MACE-MPA-0 (machine-learned potential) run on Pt2CuZn (P4/mmm), neutral Pt vacancy, 32-atom cell, from the pure elements finished: formation energy = 1.5 eV